Computed values

Crystal	System	Method	Remark	Result
non-crystalline InGaZnO4	O atom (bonded to 2 In, 1 Ga and 1 Zn; 2.71 Å from the defect) at an O vacancy holding one H (charge -1; as H on metal; the missing O was bonded to 1 In, 1 Ga and 1 Zn; nearest metals Zn at 2.0 Å, In at 2.1 Å, Ga at 2.2 Å, Ga at 2.6 Å and Ga at 2.9 Å)	HSE06 on r²SCAN geometries	such values missed their lab check; a learned potential made the glass; it may ionize in a larger cell; metals trap two of the electrons, and in HSE06 such forms are almost never as stable as charge +1	quadrupole coupling C_Q of ¹⁷O -1.88 MHz
amorphous In-Zn oxide (In:Zn = 1:5)	O atom (bonded to 4 Zn; 1.91 Å from the defect) at an O vacancy (charge +2; the missing O was bonded to 4 Zn; nearest metals Zn at 1.7 Å, Zn at 2.1 Å, Zn at 2.9 Å, Zn at 2.9 Å and Zn at 3.0 Å)	r²SCAN	such values missed their lab check; a learned potential made the glass	quadrupole coupling C_Q of ¹⁷O 2.11 MHz; field-gradient asymmetry η 0.77
a-InGaZnO (In:Ga:Zn = 10:1:1)	O atom (bonded to 3 In and 1 Zn; 3.02 Å from the defect) at interstitial H (charge -1; as a hydroxyl; nearest metals In at 2.6 Å, In at 2.7 Å, In at 2.7 Å, In at 2.8 Å and In at 2.9 Å)	r²SCAN	such values missed their lab check; a learned potential made the glass; it may ionize in a larger cell; metals trap two of the electrons, and in HSE06 such forms are almost never as stable as charge +1	quadrupole coupling C_Q of ¹⁷O -2.85 MHz; field-gradient asymmetry η 0.58
a-InGaZnO (In:Ga:Zn = 4:2:3)	O atom (bonded to 2 In and 2 Zn at 1.97 to 2.17 Å), defect-free, quenched sample 2	r²SCAN with semicore states	such values missed their lab check; a learned potential made the glass; the sign means little, as η is near 1	quadrupole coupling C_Q of ¹⁷O 2.08 MHz
amorphous In-Ga-Zn oxide (In:Ga:Zn = 3:1:1)	O atom (bonded to 4 In; 3.86 Å from the defect) at an O vacancy (charge +2; the missing O was bonded to 3 In; nearest metals In at 2.2 Å, In at 2.2 Å, In at 2.7 Å, In at 3.4 Å and In at 3.6 Å)	LAK on r²SCAN geometries	such values missed their lab check; a learned potential made the glass; includes a lasting rearrangement of the glass	quadrupole coupling C_Q of ¹⁷O 1.73 MHz
a-InGaZnO (In:Ga:Zn = 1:2:1)	O atom (bonded to 2 In and 2 Ga at 1.87 to 2.48 Å), defect-free, quenched sample 4	r²SCAN	such values missed their lab check; a learned potential made the glass	quadrupole coupling C_Q of ¹⁷O 2.99 MHz; field-gradient asymmetry η 0.58
amorphous In-Zn-O with In:Zn = 1:1	O atom (bonded to 2 In and 1 Zn; 2.69 Å from the defect) at interstitial H (charge -1; as H on metal; nearest metals Zn at 1.7 Å, Zn at 1.8 Å, In at 2.2 Å, Zn at 3.3 Å and Zn at 3.3 Å)	r²SCAN	such values missed their lab check; a learned potential made the glass; usually not the lowest form at this charge; includes a lasting rearrangement of the glass	quadrupole coupling C_Q of ¹⁷O 4.76 MHz; field-gradient asymmetry η 0.65
amorphous In-Ga-O with In:Ga = 1:1	O atom (bonded to 3 In and 1 Ga; 3.30 Å from the defect) at an O vacancy holding one H (charge +1; as H on metal; the missing O was bonded to 1 In and 2 Ga; nearest metals Ga at 1.8 Å, Ga at 2.2 Å, In at 2.5 Å, Ga at 2.8 Å and In at 3.6 Å)	LAK on r²SCAN geometries	such values missed their lab check; a learned potential made the glass	quadrupole coupling C_Q of ¹⁷O 3.03 MHz